Calculated properties

With HSEsol, we obtain for 3R-NbS2 [No. 160] (-0.5% biaxial strain parallel to (0001)) a theoretical band gap of 0.00 eV. As measured, unstrained NbS2 (phase not stated) has a band gap of 0 eV (a metal, no gap).
With PBEsol, we obtain for Ta3Al5 [Pmmm] an elastic Debye temperature of 391.4 K.
With r²SCAN, we obtain for wurtz-stannite MgCu2SiSe4 a static dielectric constant of 9.0.
With r²SCAN, we obtain for LaPtSbO6 [No. 149] a formation energy of -1.96 eV per atom.
Calculations on GaIn6P2As5 [No. 160] with PET-OMat-S (machine-learned potential) yield a lowest optical phonon at the zone centre (negative if imaginary) of 26.68 cm⁻¹.
Calculations on BaPbW2O6 [No. 225] with r2SCAN+rVV10 yield a formation energy of -2.17 eV per atom.
With MACE-MPA-0 (machine-learned potential), we obtain for CaCo2O6 [No. 162] (remark: doubtful: it relaxed to a cell whose proportions differ from the given one's by over 8%) a bulk modulus of 100 GPa.
Calculations on ordered Cd0.5Zn0.5S0.5Se0.5 [No. 8] with PBEsol (remark: doubtful) yield a static dielectric constant of 10.2.
Calculations on BaAl2O4 [No. 182] (-0.75% [1-100] uniaxial strain) with HSE06 yield a theoretical smallest direct gap of 5.780 eV, an energy relative to the unstrained cell of 0.306 meV/atom and a uniaxial stress, positive in tension of -0.877 GPa. Experiment gives unstrained BaAl2O4 (P63) a band gap of 5.8 eV (approximate).
With r²SCAN, we obtain for Ba2SrCu3O6 [C2/m] (+1.6% biaxial strain in the (100) plane) (remark: without LO-TO splitting) a highest zone-center phonon frequency of 427 cm⁻¹.
Calculations on RbTaSCl4 [No. 5] with r2SCAN+D3(BJ)+SOC yield a volume of 27.4 Å³ per atom.
With HSE06, we obtain for Ti2NbAl5 [Pmmm] a theoretical band gap of 0.00 eV.
With HISS+SOC, we obtain for Ga5Al2SbAs6 [No. 160] a theoretical band gap of 0.70 eV.
Calculations on SrMg2AsP [No. 156] (m/n superlattice, m = 1, n = 1) with PET-MAD-S 1.6 (machine-learned potential) yield a shear modulus (Hill average) of 41.68 GPa, a Young's modulus (Hill average) of 97.98 GPa, a highest zone-centre vibration of the computed cell of 294.2 cm⁻¹, a Poisson's ratio (Hill average) of 0.175, a longitudinal speed of sound in a polycrystal of 5.637 km/s and a transverse speed of sound in a polycrystal of 3.536 km/s.
Calculations on Ta4GaGeC2 [No. 187] with PBEsol yield a volume of 14.0 Å³ per atom.
Calculations on Ru2Co2Ni [No. 10] (-2% biaxial strain parallel to (001)) with CHGNet 0.3.0 (machine-learned potential) yield an energy relative to the unstrained cell of 12.65 meV/atom and a mean in-plane stress, positive in tension of -8.761 GPa.
Calculations on AgBC4P3N [No. 160] with r²SCAN (remark: doubtful) yield a hole mass (harmonic mean over directions) of 1.620 m_e.
With HSE06, we obtain for ordered In0.25Al0.75Sb [No. 121] a theoretical band gap of 1.58 eV.
Calculations on MgCN2 [No. 166] (-3% [11-20] uniaxial strain) with DD-r2SCANH yield a theoretical band gap of 6.25 eV.
Calculations on Sr4SeS5 [Cm] with PET-OMAD-S (machine-learned potential) yield a formation energy of -1.63 eV per atom.
With PBEsol, we obtain for Be2AsN3 [No. 36] a long-wavelength refractive index (mean over directions) of 2.314.
Calculations on half-Heusler TiPdGe with r²SCAN (remark: without LO-TO splitting) yield a highest zone-center phonon frequency of 247 cm⁻¹.
Calculations on Sc2GeSb2Te7 [No. 164] (+1% biaxial strain parallel to (0001)) with rVV10 yield a lowest optical phonon at the zone centre (negative if imaginary) of 14.65 cm⁻¹.
With HSE06, we obtain for Pb3CdS2Se2 [No. 166] a lattice constant a of 4.197 Å, a lattice constant c of 41.19 Å, a density of 7.579 g/cm³ and a mean distance to the nearest neighbour of 2.943 Å.
With PBEsol, we obtain for TiNiGe [No. 129] a volume of 13.7 Å³ per atom.
Calculations on Au2ZnSiO4 [I-4] with HSEsol (remark: doubtful) yield a theoretical smallest direct gap of 0.726 eV.
Calculations on ordered Mg0.2Hg0.8S0.6Te0.4 [No. 160] with HSEsol yield a volume of 28.2 Å³ per atom.
With SevenNet-l3i5 (machine-learned potential), we obtain for TaW5 [Cmmm] (-3.6% uniaxial strain along [001], other dimensions held) an energy relative to the unstrained cell of 29.69 meV/atom and a uniaxial stress, positive in tension of -16.88 GPa.
With PBE0+SOC, we obtain for β-TaNO [No. 14] (+1.6% (010) biaxial strain, out-of-plane dimension fixed) a theoretical band gap of 3.87 eV. When unstrained TaNO (P21/c) is measured, the band gap is 2.4 eV.
With GAM, we obtain for NaIrS2 [P-3m1] a theoretical smallest direct gap of 1.407 eV.
Calculations on CsAg2TlCl4 [No. 10] with r²SCAN yield a density of 5.158 g/cm³, a mean distance to the nearest neighbour of 2.918 Å, a lattice constant a of 7.434 Å, a lattice constant b of 4.206 Å, a lattice constant c of 7.566 Å and a β of the conventional cell of 109.0 °.
Calculations on Ti2ZnGa3 [No. 166] with HSE12s+SOC yield a theoretical band gap of 0.00 eV.